DFT results

DD-PBE0 on HSE06 geometries run on wurtzite GaN [P63mc], interstitial W, charge +2, spin 1, about Cs symmetry, nucleus: Ga with 4 N at 1.92 to 1.97 Å, 3.29 Å from the atom with the most spin, mean of 2 alike (remark: the sign means little, as η is near 1) finished: ⁶⁹Ga nuclear quadrupole coupling eQV_zz/h = 12.8 MHz
r2SCAN on HSE06 geometries run on monoclinic gallium oxide, substitutional Al impurity at the Ga site next to a substitutional Be impurity at the Ga site, charge 0, spin 1/2, on the Ga site with 4 O at a mean 1.84 Å and the Ga site with 6 O at a mean 2.00 Å, about C1 symmetry, nucleus: Ga with 6 O at 1.92 to 2.08 Å, 2.08 Å from the atom with the most spin, the higher in isotropic coupling's size of 2 such finished: ⁶⁹Ga nuclear quadrupole coupling eQV_zz/h = 17.5 MHz, ∫(ρ↑ − ρ↓) dV over the atom's Voronoi cell = -0.007 electrons